When a Zn atom (bonded to 3 O and 1 H; to 3 O without the defect; 1.66 Å from the defect) at an O vacancy with one H 3.0 Å away (charge -1; as H on metal; the missing O was bonded to 1 In and 3 Zn; the metals nearest to the vacant site are Zn at 1.4 Å, Zn at 1.5 Å, In at 2.1 Å, Zn at 2.5 Å and Zn at 3.2 Å) in amorphous In-Zn mixed oxide with a molar In-to-Zn ratio of 1:3 is calculated with r2SCAN (remark: not checked against measurements; a learned potential made the glass; it may ionize in a larger cell; metals trap two of the electrons, and in HSE06 such forms are almost never as stable as charge +1; without the cell's charged background, about 0.2 eV higher per unit of positive charge; with the core hole its sign may differ), the initial-state Zn 1s core-level shift (CLS) from the mean Zn binding energy in the defect-free film is 0.41 eV and the initial-state contribution to the Zn 1s binding energy shift, referenced to the same atom with no defect present is -0.51 eV. When a Zn atom (bonded to 4 O; 3.23 Å from the defect) at an O vacancy (charge 0; the missing O was bonded to 1 Ga and 2 Zn; nearest metals Ga at 1.5 Å, Zn at 1.5 Å, Zn at 2.2 Å, Zn at 3.2 Å and Zn at 3.6 Å) in amorphous Ga-Zn oxide (Ga:Zn = 1:5) is calculated with r2SCAN (remark: not checked against measurements; a learned potential made the glass; with the core hole its sign may differ), the initial-state Zn 1s core-level shift (CLS) from the mean Zn binding energy in the defect-free film is -0.56 eV and the initial-state contribution to the Zn 1s binding energy shift, referenced to the same atom with no defect present is 0.01 eV. We ran r2SCAN on a Zn atom (bonded to 4 O; to 3 O without the defect; 3.70 Å from the defect) at an O vacancy holding one H (charge -1; as H on metal; the missing O was bonded to 2 Ga and 1 Zn; nearest metals Ga at 1.8 Å, Ga at 1.9 Å, Ga at 3.1 Å, Ga at 3.1 Å and Zn at 3.3 Å) in amorphous Ga-Zn mixed oxide with a molar Ga-to-Zn ratio of 2:1 (remark: not checked against measurements; a learned potential made the glass; metals trap two of the electrons; without the cell's charged background, about 0.2 eV higher per unit of positive charge; with the core hole its sign may differ) and found that its initial-state Zn 1s core-level shift (CLS) from the mean Zn binding energy in the defect-free film is -0.21 eV and its initial-state contribution to the Zn 1s binding energy shift, referenced to the same atom with no defect present is -0.55 eV. When a Zn atom (with a share of the trapped electrons; neighbours O at 1.96, 2.04 and 2.10 Å; nearest metal Ga at 2.44 Å; 3.69 Å from the defect) at interstitial H (charge -1; as a hydroxyl; nearest metals Ga at 2.4 Å, Zn at 2.5 Å, Zn at 2.5 Å, Zn at 2.7 Å and Zn at 2.7 Å) in amorphous Ga-Zn mixed oxide with a molar Ga-to-Zn ratio of 1:2 is calculated with r2SCAN (remark: not checked against measurements; a learned potential made the glass; metals trap two of the electrons, and in HSE06 such forms are almost never as stable as charge +1; includes a lasting rearrangement of the glass; without the cell's charged background, about 0.2 eV higher per unit of positive charge; with the core hole its sign may differ), the initial-state Zn 1s core-level shift (CLS) from the mean Zn binding energy in the defect-free film is 0.79 eV and the initial-state contribution to the Zn 1s binding energy shift, referenced to the same atom with no defect present is 1.01 eV. When a Zn atom (bonded to 5 O; 2.54 Å from the defect) at interstitial H (charge -1; as a hydroxyl; nearest metals Zn at 2.3 Å, Zn at 2.4 Å, Zn at 2.5 Å, Zn at 2.6 Å and In at 2.8 Å) in amorphous InGaZnO_x (In/Ga/Zn molar ratio 2/1/3) is calculated with r2SCAN (remark: not checked against measurements; a learned potential made the glass; metals trap two of the electrons, and in HSE06 such forms are almost never as stable as charge +1; includes a lasting rearrangement of the glass; without the cell's charged background, about 0.2 eV higher per unit of positive charge; with the core hole its sign may differ), the initial-state Zn 1s core-level shift (CLS) from the mean Zn binding energy in the defect-free film is 0.69 eV and the initial-state contribution to the Zn 1s binding energy shift, referenced to the same atom with no defect present is 0.29 eV. When a Zn atom (bonded to 5 O; 2.71 Å from the defect) at interstitial H (charge -1; as H on metal; nearest metals Ga at 1.6 Å, Ga at 2.5 Å, Zn at 2.7 Å, Ga at 2.8 Å and Zn at 3.0 Å) in amorphous Ga-Zn mixed oxide with a molar Ga-to-Zn ratio of 1:1 is calculated with r2SCAN (remark: not checked against measurements; a learned potential made the glass; usually not the lowest form at this charge; includes a lasting rearrangement of the glass; without the cell's charged background, about 0.2 eV higher per unit of positive charge; with the core hole its sign may differ), the initial-state Zn 1s core-level shift (CLS) from the mean Zn binding energy in the defect-free film is -0.53 eV and the initial-state contribution to the Zn 1s binding energy shift, referenced to the same atom with no defect present is -0.24 eV. When a Zn atom (bonded to 4 O; 3.55 Å from the defect) at an O vacancy holding two H (charge +2; as one H on metal and a hydroxyl; the missing O was bonded to 4 Zn; nearest metals Zn at 1.7 Å, Zn at 2.0 Å, Zn at 2.2 Å, Zn at 2.6 Å and In at 3.1 Å) in amorphous In-Zn mixed oxide with a molar In-to-Zn ratio of 1:5 is calculated with r2SCAN (remark: not checked against measurements; a learned potential made the glass; includes a lasting rearrangement of the glass; without the cell's charged background, about 0.2 eV higher per unit of positive charge; with the core hole its sign may differ), the initial-state Zn 1s core-level shift (CLS) from the mean Zn binding energy in the defect-free film is 0.72 eV and the initial-state contribution to the Zn 1s binding energy shift, referenced to the same atom with no defect present is 0.51 eV. We ran r2SCAN on a Zn atom (bonded to 5 O; 2.46 Å from the defect) at two interstitial H from a split H2 (charge 0; as one H on metal and a hydroxyl; the metals nearest to either H are Zn at 1.6 Å, Ga at 2.4 Å, Zn at 2.5 Å, Ga at 2.6 Å and Zn at 2.7 Å) in a-InGaZnO₄ (low density, 5.53 g/cc) (remark: not checked against measurements; a learned potential made the glass; with the core hole its sign may differ) and found that its initial-state Zn 1s core-level shift (CLS) from the mean Zn binding energy in the defect-free film is 0.08 eV and its initial-state contribution to the Zn 1s binding energy shift, referenced to the same atom with no defect present is 0.39 eV.